DFT results

We ran r²SCAN on Ba$_2$CaB$_2$Se$_3$S$_3$ in #1 and found that its volume is 25.9 Å³/atom.